Calculated properties

Compound, Case, Theory, Remark, ¹⁷O quadrupole coupling constant (C_Q) [MHz]
a-InGaZnO4 obtained at a quenching rate of 270 K ps⁻¹, "O atom (bonded to 1 Ga and 3 Zn; 3.44 Å from the defect) at interstitial H (charge +1; as a hydroxyl; nearest metals Zn at 2.2 Å, Ga at 2.4 Å, Zn at 2.6 Å, Zn at 2.7 Å and In at 2.7 Å)", LAK on r2SCAN geometries, such values missed their lab check; a learned potential made the glass, -1.20